{"formula": "amorphous InGaZnO₄ quenched at 270 K/ps", "case": "O atom (bonded to 1 In, 1 Ga and 2 Zn; 2.79 Å from the defect) at interstitial H (charge -1; as H on metal; nearest metals Zn at 1.7 Å, Zn at 1.7 Å, Zn at 2.4 Å, Zn at 2.5 Å and Zn at 3.0 Å)", "xc": "HSE06 on r2SCAN geometries", "remark": "such values missed their lab check; a learned potential made the glass; usually not the lowest form at this charge", "nuclear quadrupole coupling constant C_Q of ¹⁷O [MHz]": 2.31}